First-principles data

1. ThCd2S4 in Cmmm, No. 65: DFT (r2SCAN) (remark: doubtful) average high-frequency dielectric constant 6.837, mean long-wavelength refractive index 2.615
2. NbRbCs2Se3Te in Cm, No. 8: DFT (r2SCAN) average high-frequency dielectric constant 3.971, mean long-wavelength refractive index 1.993
3. LiNa2SbSe4 in I-4, No. 82, in the unit cell of Na2LiPSe4: DFT (PBEsol) (remark: doubtful) average high-frequency dielectric constant 6.761, mean long-wavelength refractive index 2.600
4. Sr4Po3S in Pm-3m, No. 221: DFT (r2SCAN) average high-frequency dielectric constant 5.641, mean long-wavelength refractive index 2.375, extraordinary minus ordinary refractive index 0.000
5. Ga2Zn3O6 in R3m, No. 160: DFT (PBEsol) (remark: doubtful) average high-frequency dielectric constant 4.702, orientation-averaged phonon thermal conductivity at 300 K 10.08 W m⁻¹ K⁻¹, lattice thermal conductivity perpendicular to the c axis at 300 K 11.21 W m⁻¹ K⁻¹, lattice thermal conductivity parallel to c (300 K) 7.821 W m⁻¹ K⁻¹, lattice thermal conductivity (κxx + κyy + κzz)/3 at 300 K with one isotope per element 10.37 W m⁻¹ K⁻¹, mean long-wavelength refractive index 2.168
6. Cs2Na2Mg4AsP3 in I4mm: DFT (PBEsol) (remark: doubtful) average high-frequency dielectric constant 6.876, mean long-wavelength refractive index 2.622
7. Sn3ZnMg2O6 in Fmm2, No. 42: DFT (PBEsol) average high-frequency dielectric constant 4.648, mean long-wavelength refractive index 2.156
8. rhombohedral double perovskite TaBiBa2O6: r2SCAN+D3(BJ)-ATM average high-frequency dielectric constant 5.135, mean long-wavelength refractive index 2.266, extraordinary minus ordinary refractive index -0.022
9. ZnMg3SeTeS2 in Pmm2: r2SCAN+D4 average high-frequency dielectric constant 4.725, mean long-wavelength refractive index 2.174
10. RbK2OCl in P4/mbm: DFT (PBEsol) (remark: doubtful) average high-frequency dielectric constant 2.900, mean long-wavelength refractive index 1.703
11. Ba2SnO4 in Pbam: DFT (r2SCAN) average high-frequency dielectric constant 4.034, mean long-wavelength refractive index 2.009
12. hexagonal zinc telluride in P6_3mc, No. 186, under biaxial strain of +2.4% in the (10-10) plane, other dimensions fixed: AM05+U (remark: doubtful) average high-frequency dielectric constant 8.395, mean long-wavelength refractive index 2.897; vs measured: unstrained ZnTe (F-43m): refractive index 2.98 (at 632 nm); unstrained ZnTe (sphalerite, F-43m): electronic permittivity 7.28
13. AlScGa6O12 in R-3, No. 148: DFT (PBEsol) average high-frequency dielectric constant 4.373, mean long-wavelength refractive index 2.091, extraordinary minus ordinary refractive index -0.062
14. Ba4P2O in Cmce, +1% biaxial strain in the (001) plane, other dimensions held: DFT (PBEsol) (remark: doubtful) average high-frequency dielectric constant 8.374, mean long-wavelength refractive index 2.894
15. Li2KSb in Fm-3m, No. 225: AK13 average high-frequency dielectric constant 6.328, mean long-wavelength refractive index 2.516, extraordinary minus ordinary refractive index 0.000
16. Al3GaP2Sb2 in P-4m2, No. 115: DFT (PBEsol) (remark: doubtful) average high-frequency dielectric constant 11.39, mean long-wavelength refractive index 3.376
17. YAgSe2 in P-421m: DFT (r2SCAN) average high-frequency dielectric constant 7.835, mean long-wavelength refractive index 2.799
18. AcLi2BSeS3 in Cm, No. 8: DFT (PBEsol) average high-frequency dielectric constant 6.228, mean long-wavelength refractive index 2.495
19. SnBe2SiP4 in I-4, No. 82: DFT (PBEsol) (remark: doubtful) average high-frequency dielectric constant 10.69, mean long-wavelength refractive index 3.269
20. TaBiS4 in I4_1/a, No. 88: DFT (r2SCAN) (remark: doubtful) average high-frequency dielectric constant 12.03, mean long-wavelength refractive index 3.468
21. IrLiSe2 in R-3m, No. 166, -3% (11-20) biaxial strain: DFT (PBEsol) (remark: doubtful) average high-frequency dielectric constant 14.95, mean long-wavelength refractive index 3.866
22. HgCdMg2Se4 in Pm, No. 6, +1.5% (100) biaxial strain: DFT (r2SCAN) (remark: doubtful) average high-frequency dielectric constant 5.572, mean long-wavelength refractive index 2.361
23. HgSnS2 in R3m, No. 160: DFT (PBEsol) (remark: doubtful) average high-frequency dielectric constant 12.21, mean long-wavelength refractive index 3.494
24. HfSr2Se4 in Pbam, No. 55: DFT (PBEsol) (remark: doubtful) average high-frequency dielectric constant 7.411, orientation-averaged phonon thermal conductivity at 300 K 1.516 W m⁻¹ K⁻¹, lattice thermal conductivity (κxx + κyy + κzz)/3 at 300 K with one isotope per element 1.526 W m⁻¹ K⁻¹, mean long-wavelength refractive index 2.722
25. Tl4InBr3I2 in C2/m: DFT (PBEsol) average high-frequency dielectric constant 6.048, mean long-wavelength refractive index 2.459
26. Li2InAlSe2S2 in C2: DFT (r2SCAN) average high-frequency dielectric constant 4.672, mean long-wavelength refractive index 2.162
27. Sr6S5Se in C2/m, No. 12: DFT (PBEsol) average high-frequency dielectric constant 4.942, mean long-wavelength refractive index 2.223
28. BaSrZn4O6 in C2/m: DFT (r2SCAN) average high-frequency dielectric constant 4.254, mean long-wavelength refractive index 2.063
29. MgCdSSe in Pmn2_1, No. 31: DFT (PBEsol) average high-frequency dielectric constant 5.418, mean long-wavelength refractive index 2.328
30. AlSrSiN3 in P2_1, No. 4: DFT (PBEsol) average high-frequency dielectric constant 4.975, mean long-wavelength refractive index 2.231
31. GaAl3Zn4As4O4 in P1, No. 1: DFT (PBEsol) (remark: doubtful) average high-frequency dielectric constant 9.730, mean long-wavelength refractive index 3.119
32. MgHgS2 in P-4m2: DFT (PBEsol) (remark: doubtful) average high-frequency dielectric constant 6.539, mean long-wavelength refractive index 2.557